{"formula": "Te2O3F2", "sg": "P-1", "case": "sheet, 2 layers", "xc": "r²SCAN+rVV10", "electron affinity χ [eV]": 3.56}
{"formula": "pyrite-type SiN2 (0 0 1) surface", "case": "d_slab = 8.9 Å", "xc": "DFT-HSE06", "electron affinity χ [eV]": 1.85}
{"formula": "ordered PbS0.2Se0.6Te0.2 (0 1 0) surface", "sg": "Cm", "case": "d_slab = 8.7 Å", "xc": "DFT-PBEsol", "electron affinity χ [eV]": 3.71}
{"formula": "HgInPSe (11-20) surface", "sg": "R3m", "case": "d_slab = 8.4 Å", "xc": "HISS", "electron affinity χ [eV]": 4.11}
{"formula": "Sr2Zn3As2O2 (1 0 0) surface", "sg": "I4/mmm", "case": "d_slab = 4.1 Å", "xc": "DFT-PBEsol", "electron affinity χ [eV]": 2.77}
{"formula": "CdInSbSe (11-20) surface", "sg": "R3m", "case": "d_slab = 11.2 Å", "xc": "TASK", "electron affinity χ [eV]": 3.39}
{"formula": "ZrGeSSe3", "sg": "Cmc21", "case": "sheet, 2 ML", "xc": "rev-vdW-DF2", "electron affinity χ [eV]": 4.27}
{"formula": "gold indium telluride AuInTe2", "sg": "Pccm", "case": "sheet, 4 ML", "xc": "HISS", "electron affinity χ [eV]": 4.34}
{"formula": "CuNbO3", "sg": "P-1", "case": "(010) surface, 9.0 Å film", "xc": "DFT-r2SCAN", "electron affinity χ [eV]": 4.00}
{"formula": "H2Cd2O3", "sg": "P-3m1", "case": "sheet, 1 layer", "xc": "r²SCAN+D3(BJ)", "electron affinity χ [eV]": 2.41}
{"formula": "rubidium(I) oxide (Rb2O)", "sg": "R-3m", "case": "(11-20) slab, d_slab = 6.3 Å", "xc": "MGGAC", "remark": "doubtful: the cells may differ in a second way, such as a distortion that only some of them made, so their differences needn't come from the stated change", "electron affinity χ [eV]": 1.11}
{"formula": "La2GeI2", "sg": "R-3m", "case": "sheet, 3 ML", "xc": "DFT-HSE06", "electron affinity χ [eV]": 4.36}